We ran r2SCAN+SOC on the (100) surface of SrAuCuSi2 (I-4m2) (4.2 Å film) and found that its work function is 3.4 eV.
We ran DFT (LDA) on a two-dimensional structure of ordered Zr0.5Ti0.5Se2 and found that its work function is 5.6 eV.